Computed values

a dielectric-dependent hybrid+SOC predicts that the β-Ga1.75Al0.25O3–β-Ga0.5Al1.5O3 heterointerface, coherently strained to (001)-oriented β-Al0.5Ga1.5O3 has a CBO (second layer relative to the first layer) of 1.13 eV, a calculated band gap Eg of the first layer of 5.35 eV and a calculated band gap Eg of the second layer of 6.75 eV.